{"formula": "rhombohedral Nd4Si3S12", "sg": "R3c, No. 161", "case": "at T = 300 K", "xc": "DFT (r2SCAN)", "lattice thermal conductivity along the a axis [W/m-K]": 0.37, "phonon thermal conductivity along b [W/m-K]": 0.37, "lattice thermal conductivity along the c axis [W/m-K]": 0.87}
{"formula": "monoclinic Cu2CdGeSe2S2", "sg": "C2, No. 5", "xc": "DFT (r2SCAN)", "phonon cutoff frequency [cm-1]": 368, "highest zone-centre LO frequency [cm-1]": 368, "average phonon frequency [cm-1]": 171, "Debye temperature θD from the average phonon frequency [K]": 327, "maximum phonon gap width Δω_max [cm-1]": 38, "energy of zero-point lattice vibrations [meV atom⁻¹]": 31.7}
{"formula": "C6H4Cu2N2S2", "sg": "Ama2", "xc": "r²SCAN and r²SCAN+rVV10", "static k value": 5}
{"formula": "monoclinic Ba2Sn3O8", "sg": "C2/m, No. 12", "xc": "DFT (r2SCAN)", "Fröhlich coupling constant α for electrons": 1.82, "electron polaron stabilization energy [meV]": 104, "electron-polaron mass m_pol [m_e]": 0.53, "Frohlich coupling strength for holes": 5.04, "hole polaron binding energy [meV]": 298, "⟨ħω_LO⟩ [meV]": 56}
{"formula": "orthorhombic BaCuV2O7", "sg": "Pnma, No. 62", "xc": "r²SCAN and HSE06", "maximum polar LO phonon wavenumber [cm-1]": 1059}
{"formula": "orthorhombic Ga2TaSbO8", "sg": "Cmmm, No. 65", "xc": "DFT (r2SCAN)", "F_vib(50 K) [meV atom⁻¹]": 72, "F_vib(100 K) [meV atom⁻¹]": 71, "F_vib(200 K) [meV atom⁻¹]": 63, "F_vib(298 K) [meV atom⁻¹]": 49, "F_vib(600 K) [meV atom⁻¹]": -30, "F_vib(1000 K) [meV atom⁻¹]": -190}
{"formula": "tetragonal Zr2Pt2InBi", "sg": "I-42d, No. 122", "xc": "DFT (r2SCAN)", "formation energy [eV atom⁻¹]": -1.0}
{"formula": "Ba6Hf5S16", "sg": "I4/mmm", "xc": "HSE06 + spin-orbit coupling", "intrinsic thermopower at 900 K with a scattering rate proportional to the density of states [μV/K]": -744}
{"formula": "CuMgVO4", "sg": "Cmcm", "case": "electrons", "xc": "HSE06 + spin-orbit coupling", "remark": "The electrons are so heavy that they may hop rather than move in bands, which the calculation assumes", "300 K Seebeck coefficient when doped to 1e+18 carriers per cubic centimeter [μV/K]": -732, "300 K Seebeck coefficient when doped to 1e+19 carriers per cubic centimeter [μV/K]": -533, "300 K Seebeck coefficient when doped to 1e+20 carriers per cubic centimeter [μV/K]": -337, "300 K Seebeck coefficient when doped to 1e+21 carriers per cubic centimeter [μV/K]": -156}
{"formula": "monoclinic BaCa2F6", "sg": "C2/m, No. 12", "xc": "DFT (r2SCAN)", "remark": "without LO-TO splitting", "highest Γ-point phonon frequency [cm-1]": 406}
{"formula": "trigonal AlSnO3", "sg": "P-31m, No. 162", "xc": "DFT (r2SCAN)", "remark": "without LO-TO splitting", "highest Γ-point phonon frequency [cm-1]": 769}
{"formula": "tetragonal MnCrAsO6", "sg": "P42nm, No. 102", "case": "at T = 300 K", "xc": "r²SCAN+U", "frequency at 50% cumulative lattice thermal conductivity [cm-1]": 120, "frequency at 90% cumulative lattice thermal conductivity [cm-1]": 269}